Within HSE06, interstitial Al in zinc-blende InAs [F-43m] (remark: this charge state isn't settled) is found to have a distance from the Al atom to its nearest neighbour, As (charge +3) of 2.53 Å.
Al at the B position in cubic boron arsenide was studied in DD-RSH-CAM, where its distance from the Al atom to its nearest neighbour, As (charge 0) equals 2.28 Å and its displacement of the Al atom from the lattice site (charge 0) equals 0.01 Å.